DFT results

## Ti4MoWAl6 [C2/m]
HSE12s+SOC results
calculated band gap: 0.00 eV

## Ga3SiCN3 [Pm, #6]
HSE06 results
calculated band gap: 3.85 eV